Computed values

When MgHg3ZnTe5 [R3m] (+1.2% uniaxial strain along [11-20]) is calculated with DFT (r2SCAN) (remark: doubtful: differences from other cells or methods may come from unequal k-meshes, smearings or other settings; without LO-TO splitting), the top optical phonon is 259 cm-1. When PdTeSe4 [C2/m] is calculated with r²SCAN+rVV10, the bulk modulus is 36 GPa.